- amorphous InGaZnO_x (In/Ga/Zn molar ratio 2/1/3), O atom (bonded to 1 In and 3 Zn; 2.72 Å from the defect) at an O vacancy (charge 0; the missing O was bonded to 2 In and 2 Zn; nearest metals Zn at 1.6 Å, In at 1.7 Å, In at 2.4 Å, Zn at 2.4 Å and Zn at 3.7 Å): r2SCAN meta-GGA (remark: not checked against measurements; a learned potential made the glass; with the core hole its sign may differ) O 1s binding energy shift without final-state effects, relative to the O average in the defect-free film 0.27 eV, defect-induced initial-state shift in the O 1s binding energy of the same atom 0.13 eV
- amorphous InGaZnO4 quenched at 270 K/ps, O atom (bonded to 2 In and 2 Zn; 2.66 Å from the defect) at interstitial H (charge -1; as a hydroxyl; nearest metals Zn at 2.6 Å, In at 2.7 Å, In at 2.7 Å, In at 2.7 Å and In at 2.9 Å): r2SCAN meta-GGA (remark: not checked against measurements; a learned potential made the glass; it may ionize in a larger cell; metals trap two of the electrons, and in HSE06 such forms are almost never as stable as charge +1; without the cell's charged background, about 0.2 eV higher per unit of positive charge; with the core hole its sign may differ) O 1s binding energy shift without final-state effects, relative to the O average in the defect-free film -0.46 eV, defect-induced initial-state shift in the O 1s binding energy of the same atom 0.04 eV
- amorphous indium zinc oxide with an atomic In:Zn ratio of 1:2, O atom (bonded to 3 In and 1 Zn; 3.90 Å from the defect) at interstitial H (charge -1; as a hydroxyl; nearest metals Zn at 2.4 Å, In at 2.4 Å, In at 2.8 Å, Zn at 3.0 Å and In at 3.0 Å): r2SCAN meta-GGA (remark: not checked against measurements; a learned potential made the glass; it may ionize in a larger cell; metals trap two of the electrons, and in HSE06 such forms are almost never as stable as charge +1; without the cell's charged background, about 0.2 eV higher per unit of positive charge; with the core hole its sign may differ) O 1s binding energy shift without final-state effects, relative to the O average in the defect-free film -0.17 eV, defect-induced initial-state shift in the O 1s binding energy of the same atom -0.02 eV
- amorphous In-Ga-Zn oxide (In:Ga:Zn = 3:1:1), O atom (bonded to 2 In, 1 Ga and 1 Zn; 3.94 Å from the defect) at interstitial H (charge -1; as a hydroxyl; nearest metals In at 2.7 Å, In at 2.7 Å, In at 3.0 Å, In at 3.3 Å and In at 3.5 Å): r2SCAN meta-GGA (remark: not checked against measurements; a learned potential made the glass; it may ionize in a larger cell; metals trap two of the electrons, and in HSE06 such forms are almost never as stable as charge +1; without the cell's charged background, about 0.2 eV higher per unit of positive charge; with the core hole its sign may differ) O 1s binding energy shift without final-state effects, relative to the O average in the defect-free film 0.24 eV, defect-induced initial-state shift in the O 1s binding energy of the same atom -0.19 eV
- amorphous InGaZnO_x (In/Ga/Zn molar ratio 1/2/1), O atom (bonded to 2 In and 1 Ga; 3.06 Å from the defect) at interstitial H (charge -1; as a hydroxyl; nearest metals Ga at 2.4 Å, In at 2.5 Å, Ga at 3.0 Å, In at 3.3 Å and Ga at 3.3 Å): r2SCAN meta-GGA (remark: not checked against measurements; a learned potential made the glass; metals trap two of the electrons, and in HSE06 such forms are almost never as stable as charge +1; includes a lasting rearrangement of the glass; without the cell's charged background, about 0.2 eV higher per unit of positive charge; with the core hole its sign may differ) O 1s binding energy shift without final-state effects, relative to the O average in the defect-free film -0.33 eV, defect-induced initial-state shift in the O 1s binding energy of the same atom 0.01 eV
- amorphous InGaZnO_x (In/Ga/Zn molar ratio 4/2/3), O atom (bonded to 3 In; 2.66 Å from the defect) at an O vacancy (charge 0; the missing O was bonded to 1 In, 1 Ga and 1 Zn; nearest metals Ga at 1.5 Å, In at 1.7 Å, Zn at 2.3 Å, In at 3.2 Å and Zn at 3.4 Å): r2SCAN meta-GGA (remark: not checked against measurements; a learned potential made the glass; with the core hole its sign may differ) O 1s binding energy shift without final-state effects, relative to the O average in the defect-free film 0.19 eV, defect-induced initial-state shift in the O 1s binding energy of the same atom 0.24 eV
- amorphous In-Ga-Zn oxide (In:Ga:Zn = 5:1:6), O atom (bonded to 3 In and 1 Zn; 2.53 Å from the defect) at interstitial H (charge -1; as a hydroxyl; nearest metals In at 2.2 Å, Zn at 2.4 Å, Zn at 2.5 Å, In at 2.5 Å and In at 2.9 Å): r2SCAN meta-GGA (remark: not checked against measurements; a learned potential made the glass; metals trap two of the electrons, and in HSE06 such forms are almost never as stable as charge +1; includes a lasting rearrangement of the glass; without the cell's charged background, about 0.2 eV higher per unit of positive charge; with the core hole its sign may differ) O 1s binding energy shift without final-state effects, relative to the O average in the defect-free film 0.22 eV, defect-induced initial-state shift in the O 1s binding energy of the same atom -0.19 eV
- non-crystalline Al2O3 layer over a non-crystalline InGaZn4O7 underlayer, model's only O atom bonded to one Al, one In and one Zn in the amorphous InGaZn4O7 in a stack: PBEsol on HSE06 geometries (remark: atoms' shifts narrowly missed their lab check; one small model of the interface) O 1s binding energy shift in the initial-state approximation, relative to the average binding energy in the interior of the amorphous InGaZn4O7 -0.20 eV
- amorphous In-Ga oxide (In:Ga = 3:1), O atom (bonded to 2 In and 1 Ga; 3.73 Å from the defect) at interstitial H (charge -1; as a hydroxyl; nearest metals In at 2.6 Å, Ga at 2.8 Å, Ga at 2.8 Å, In at 2.9 Å and Ga at 3.0 Å): r2SCAN meta-GGA (remark: not checked against measurements; a learned potential made the glass; it may ionize in a larger cell; metals trap two of the electrons, and in HSE06 such forms are almost never as stable as charge +1; without the cell's charged background, about 0.2 eV higher per unit of positive charge; with the core hole its sign may differ) O 1s binding energy shift without final-state effects, relative to the O average in the defect-free film -0.36 eV, defect-induced initial-state shift in the O 1s binding energy of the same atom -0.14 eV
- amorphous indium gallium oxide with an atomic In:Ga ratio of 1:2, O atom (bonded to 3 In and 1 Ga; to 2 In and 1 Ga without the defect; 2.81 Å from the defect) at an O vacancy holding one H (charge +1; as H on metal; the missing O was bonded to 4 In; nearest metals In at 2.1 Å, In at 2.2 Å, In at 2.3 Å, Ga at 3.3 Å and In at 3.6 Å): r2SCAN meta-GGA (remark: not checked against measurements; a learned potential made the glass; without the cell's charged background, about 0.2 eV higher per unit of positive charge; with the core hole its sign may differ) O 1s binding energy shift without final-state effects, relative to the O average in the defect-free film -0.35 eV, defect-induced initial-state shift in the O 1s binding energy of the same atom 0.18 eV
- amorphous InGaZnO_x (In/Ga/Zn molar ratio 1/3/2), O atom (bonded to 2 Ga and 1 Zn; 3.09 Å from the defect) at an O vacancy (charge +2; the missing O was bonded to 1 In and 3 Ga; nearest metals Ga at 2.2 Å, In at 2.3 Å, Ga at 2.5 Å, Ga at 2.6 Å and Ga at 3.0 Å): r2SCAN meta-GGA (remark: not checked against measurements; a learned potential made the glass; without the cell's charged background, about 0.2 eV higher per unit of positive charge; with the core hole its sign may differ) O 1s binding energy shift without final-state effects, relative to the O average in the defect-free film 0.51 eV, defect-induced initial-state shift in the O 1s binding energy of the same atom -0.12 eV
- amorphous InGaZnO_x (In/Ga/Zn molar ratio 1/4/1), O atom (bonded to 3 Ga; 2.13 Å from the defect) at an O vacancy (charge 0; the missing O was bonded to 3 Ga; nearest metals Ga at 1.4 Å, Ga at 1.6 Å, Ga at 2.1 Å, Ga at 2.8 Å and Ga at 3.4 Å): r2SCAN meta-GGA (remark: not checked against measurements; a learned potential made the glass; with the core hole its sign may differ) O 1s binding energy shift without final-state effects, relative to the O average in the defect-free film 0.03 eV, defect-induced initial-state shift in the O 1s binding energy of the same atom 0.45 eV
- amorphous gallium zinc oxide with an atomic Ga:Zn ratio of 1:2, O atom (bonded to 1 Ga and 2 Zn; 2.95 Å from the defect) at interstitial H (charge -1; as H on metal; nearest metals Ga at 1.6 Å, Zn at 1.8 Å, Zn at 2.8 Å, Ga at 2.9 Å and Ga at 2.9 Å): r2SCAN meta-GGA (remark: not checked against measurements; a learned potential made the glass; usually not the lowest form at this charge; without the cell's charged background, about 0.2 eV higher per unit of positive charge; with the core hole its sign may differ) O 1s binding energy shift without final-state effects, relative to the O average in the defect-free film -0.56 eV, defect-induced initial-state shift in the O 1s binding energy of the same atom -0.06 eV
- amorphous indium gallium oxide with an atomic In:Ga ratio of 1:1, O atom (bonded to 2 In and 1 Ga; 3.79 Å from the defect) at interstitial H (charge -1; as a hydroxyl; nearest metals In at 2.7 Å, In at 2.7 Å, Ga at 2.9 Å, In at 3.0 Å and In at 3.0 Å): r2SCAN meta-GGA (remark: not checked against measurements; a learned potential made the glass; metals trap two of the electrons, and in HSE06 such forms are almost never as stable as charge +1; without the cell's charged background, about 0.2 eV higher per unit of positive charge; with the core hole its sign may differ) O 1s binding energy shift without final-state effects, relative to the O average in the defect-free film -0.46 eV, defect-induced initial-state shift in the O 1s binding energy of the same atom 0.15 eV
- amorphous indium zinc oxide with an atomic In:Zn ratio of 1:1, O atom (of a hydroxyl; neighbours Zn at 2.11 Å (which has 5 O), In at 2.19 Å (6 O), In at 2.40 Å (6 O); H at 0.972 Å; 0.97 Å from the defect) at interstitial H (charge -1; as a hydroxyl; nearest metals Zn at 2.2 Å, Zn at 2.4 Å, In at 2.6 Å, In at 2.6 Å and In at 2.7 Å): r2SCAN meta-GGA (remark: not checked against measurements; a learned potential made the glass; metals trap two of the electrons, and in HSE06 such forms are almost never as stable as charge +1; includes a lasting rearrangement of the glass; without the cell's charged background, about 0.2 eV higher per unit of positive charge; with the core hole its sign may differ) O 1s binding energy shift without final-state effects, relative to the O average in the defect-free film -0.21 eV, defect-induced initial-state shift in the O 1s binding energy of the same atom -0.12 eV
- amorphous InGaZnO_x (In/Ga/Zn molar ratio 5/1/3), O atom (bonded to 3 In and 1 Zn; 3.74 Å from the defect) at interstitial H (charge +1; as a hydroxyl; nearest metals In at 2.5 Å, In at 2.7 Å, Zn at 2.8 Å, In at 2.9 Å and In at 3.0 Å): r2SCAN meta-GGA (remark: not checked against measurements; a learned potential made the glass; without the cell's charged background, about 0.2 eV higher per unit of positive charge; with the core hole its sign may differ) O 1s binding energy shift without final-state effects, relative to the O average in the defect-free film 0.22 eV, defect-induced initial-state shift in the O 1s binding energy of the same atom 0.05 eV
- amorphous Ga2O3, O atom (bonded to 4 Ga; 2.41 Å from the defect) at interstitial H (charge +1; as a hydroxyl; nearest metals Ga at 2.3 Å, Ga at 2.4 Å, Ga at 2.5 Å, Ga at 2.7 Å and Ga at 3.1 Å): r2SCAN meta-GGA (remark: not checked against measurements; a learned potential made the glass; without the cell's charged background, about 0.2 eV higher per unit of positive charge; with the core hole its sign may differ) O 1s binding energy shift without final-state effects, relative to the O average in the defect-free film 0.55 eV, defect-induced initial-state shift in the O 1s binding energy of the same atom 0.25 eV
- amorphous InGaZnO_x (In/Ga/Zn molar ratio 2/1/1), O atom (bonded to 1 Ga and 2 Zn; to 2 Ga and 2 Zn without the defect; 3.05 Å from the defect) at an O vacancy holding one H (charge -1; as H on metal; the missing O was bonded to 2 In and 2 Zn; nearest metals Zn at 1.5 Å, Zn at 2.1 Å, In at 2.5 Å, In at 2.5 Å and In at 2.9 Å): r2SCAN meta-GGA (remark: not checked against measurements; a learned potential made the glass; it may ionize in a larger cell; metals trap two of the electrons, and in HSE06 such forms are almost never as stable as charge +1; includes a lasting rearrangement of the glass; without the cell's charged background, about 0.2 eV higher per unit of positive charge; with the core hole its sign may differ) O 1s binding energy shift without final-state effects, relative to the O average in the defect-free film 0.13 eV, defect-induced initial-state shift in the O 1s binding energy of the same atom -0.32 eV
- amorphous InGaZnO_x (In/Ga/Zn molar ratio 1/3/6), O atom (bonded to 1 In and 3 Zn; 2.71 Å from the defect) at an O vacancy holding one H (charge +1; as H on metal; the missing O was bonded to 1 Ga and 3 Zn; nearest metals Zn at 1.7 Å, Zn at 1.9 Å, Zn at 2.2 Å, Ga at 2.9 Å and Zn at 2.9 Å): r2SCAN meta-GGA (remark: not checked against measurements; a learned potential made the glass; without the cell's charged background, about 0.2 eV higher per unit of positive charge; with the core hole its sign may differ) O 1s binding energy shift without final-state effects, relative to the O average in the defect-free film -0.06 eV, defect-induced initial-state shift in the O 1s binding energy of the same atom 0.20 eV
- amorphous In-Ga-Zn oxide (In:Ga:Zn = 1:1:2), O atom (bonded to 1 In and 2 Ga; 2.93 Å from the defect) at an O vacancy (charge +2; the missing O was bonded to 1 Ga and 2 Zn; nearest metals Zn at 2.4 Å, Zn at 2.5 Å, Ga at 3.0 Å, Zn at 3.6 Å and Zn at 3.6 Å): r2SCAN meta-GGA (remark: not checked against measurements; a learned potential made the glass; without the cell's charged background, about 0.2 eV higher per unit of positive charge; with the core hole its sign may differ) O 1s binding energy shift without final-state effects, relative to the O average in the defect-free film 0.36 eV, defect-induced initial-state shift in the O 1s binding energy of the same atom 0.36 eV
- amorphous InGaZnO_x (In/Ga/Zn molar ratio 3/1/2), O atom (bonded to 3 In and 1 Zn; 3.62 Å from the defect) at an O vacancy (charge 0; the missing O was bonded to 2 In and 1 Ga; nearest metals Ga at 1.5 Å, In at 1.8 Å, In at 2.5 Å, Ga at 3.4 Å and Zn at 3.5 Å): r2SCAN meta-GGA (remark: not checked against measurements; a learned potential made the glass; with the core hole its sign may differ) O 1s binding energy shift without final-state effects, relative to the O average in the defect-free film 0.25 eV, defect-induced initial-state shift in the O 1s binding energy of the same atom -0.13 eV
- amorphous InGaZnO_x (In/Ga/Zn molar ratio 2/3/1), O atom (bonded to 3 In; 3.29 Å from the defect) at an O vacancy (charge +2; the missing O was bonded to 2 In, 1 Ga and 1 Zn; nearest metals Ga at 1.7 Å, Zn at 2.1 Å, In at 2.4 Å, In at 2.5 Å and In at 3.5 Å): r2SCAN meta-GGA (remark: not checked against measurements; a learned potential made the glass; includes a lasting rearrangement of the glass; without the cell's charged background, about 0.2 eV higher per unit of positive charge; with the core hole its sign may differ) O 1s binding energy shift without final-state effects, relative to the O average in the defect-free film -0.66 eV, defect-induced initial-state shift in the O 1s binding energy of the same atom 0.08 eV
- amorphous In-Zn oxide (In:Zn = 1:5), O atom (bonded to 4 Zn; 3.21 Å from the defect) (the lower in shift of 2 such) at an O vacancy (charge 0; the missing O was bonded to 4 Zn; nearest metals Zn at 1.7 Å, Zn at 1.9 Å, Zn at 2.1 Å, Zn at 2.8 Å and Zn at 2.9 Å): r2SCAN meta-GGA (remark: not checked against measurements; a learned potential made the glass; it may ionize in a larger cell; with the core hole its sign may differ) O 1s binding energy shift without final-state effects, relative to the O average in the defect-free film -0.30 eV, defect-induced initial-state shift in the O 1s binding energy of the same atom -0.04 eV
- amorphous indium gallium oxide with an atomic In:Ga ratio of 1:5, O atom (bonded to 1 In and 2 Ga; 3.77 Å from the defect) at an O vacancy (charge +2; the missing O was bonded to 2 In and 2 Ga; nearest metals Ga at 2.0 Å, In at 2.4 Å, In at 3.0 Å, Ga at 3.1 Å and In at 3.3 Å): r2SCAN meta-GGA (remark: not checked against measurements; a learned potential made the glass; includes a lasting rearrangement of the glass; without the cell's charged background, about 0.2 eV higher per unit of positive charge; with the core hole its sign may differ) O 1s binding energy shift without final-state effects, relative to the O average in the defect-free film 0.15 eV, defect-induced initial-state shift in the O 1s binding energy of the same atom 0.14 eV